Computed values

Q: What does r2SCAN+rVV10 give for monoclinic Mn3NaO6 in C2/m?
A: The magnetic moment is 0.80 μB per atom.

Q: What does r2SCAN give for a film with its surfaces parallel to the (100) planes of VCsS3 (ca. 10 Å thick, in the ordered crystal's own setting, outermost S sites occupied by O)?
A: The magnetic moment is 0.20 μB per atom.